HSE gives a (101̄0)-oriented slab of Hf₂Si (dihafnium silicide) (thickness ≈ 12 Å, Ta substituted for the outermost Hf) a work function of 4.17 eV.